First-principles data

When hexagonal Nb<sub>2</sub>TaC<sub>3</sub> [P-6m2, hexagonal] is calculated with GGA-PBE, the DOS within ~0.2 eV of E<sub>F</sub> is 0.838 states/eV per atom, the shear modulus (VRH average) is 112.1 GPa, the modulus of elasticity (Hill average) is 296.3 GPa, the C<sub>11</sub> is 475.4 GPa, the C<sub>12</sub> is 168.6 GPa and the C<sub>13</sub> is 131.3 GPa.